Computed values

[transition-state theory on rev-vdW-DF2//r²SCAN+rVV10 (no better than guessing on published processes)] bare Cu(111) versus amorphous Si3N4 with 4.3 NH2 and 4.3 NH per nm², initial uptake of tetrakis(tert-butoxo)hafnium with no inhibitor, precursor at 10 Pa (remark: this method missed its lab check on sticking probabilities; first steps on ideal surfaces, not a film's selectivity; one patch of a glass that a learned potential made; the slab has a lower form; this approach missed its lab check on selectivity): log10[uptake rate on Cu(111) / uptake rate on Si3N4] at 150 °C = -2.0